Computed values

1. CsI<sub>2</sub> (space group C2/m, monoclinic): hybrid DFT (HSE06) volume 59.3 Å³ per atom
2. Ga5P3Sb2 (space group I-4m2): DFT (PBEsol) hole mass (harmonic mean over directions) 0.110 m_e, shear modulus (Hill average) 41.13 GPa, Young's modulus (Hill average) 102.9 GPa, elastic constant C11 133.1 GPa, elastic constant C12 24.86 GPa